{"compound": "B2S2O9", "space_group": "C2", "method": "hybrid DFT (HSE06)", "calculated Eg [eV]": 9.10}
{"compound": "Cu₂ZnSiTe₂S₂", "space_group": "C2, No. 5", "method": "DD-RSH-CAM with spin-orbit coupling", "calculated Eg [eV]": 1.74}
{"compound": "AgCuHgGeTe₄", "space_group": "I4̄, No. 82", "method": "hybrid DFT (HSE06)", "remark": "without spin-orbit coupling", "calculated Eg [eV]": 0.28}
{"compound": "SrY2Se4", "space_group": "Pnma", "method": "hybrid DFT (HSE06)", "calculated Eg [eV]": 2.22}
{"compound": "TaVO₄", "space_group": "I4₁md, No. 109", "method": "hybrid DFT (HSE06)", "calculated Eg [eV]": 2.77}
{"compound": "tetragonal lead bismuth niobate", "method": "hybrid DFT (HSE06)", "calculated Eg [eV]": 2.40, "measured": "PbBi2Nb2O9 (Aurivillius, Cmc21): band gap 2.88 eV (undoped, single-phase)"}
{"compound": "V₈O", "space_group": "P1̄, No. 2", "method": "hybrid DFT (HSE06)", "calculated Eg [eV]": 0.00}
{"compound": "Bi₂TiO₅", "space_group": "Cmc2₁, No. 36", "method": "r2SCANh", "calculated Eg [eV]": 3.87}